First-principles data

When a near-interface O vacancy complexed with 2 H atoms at Al2O3/Al0.25Ga0.75N(0001) (0.8 Å into the amorphous Al2O3 from interface 1, the Ga face, (0001), of Al0.25Ga0.75N against Al2O3) is calculated with r2SCAN meta-GGA (remark: one site in one model; the same calculation in HSE06 missed its lab check), the energy of the +2/0 transition level relative to the valence-band edge of Al0.25Ga0.75N is 1.85 eV.
We ran HISS on a near-interface Ga vacancy, Si3N4 on the polar faces of Al0.25Ga0.75N (3.2 Å into the Al0.25Ga0.75N from interface 1, the metal face, (0001), of Al0.25Ga0.75N against Si3N4) (remark: one site in one model; a metastable level in HSE06; the defect moves or rebonds away from this site; includes a wider rearrangement of the stack; the same calculation in HSE06 missed its lab check) and found that its energy of the +3/+2 transition level relative to the valence-band edge of Al0.25Ga0.75N is 1.60 eV.